{"formula": "B2 HfRu", "sg": "Pm-3m", "case": "(110) surface, 9.1 Å film", "xc": "DFT-LDA", "density of states within about 0.2 eV of the Fermi level [states/eV per atom]": 0.618}
{"formula": "rock-salt ScP", "sg": "Fm-3m", "xc": "DFT (PBE)", "density of states within about 0.2 eV of the Fermi level [states/eV per atom]": 0.128}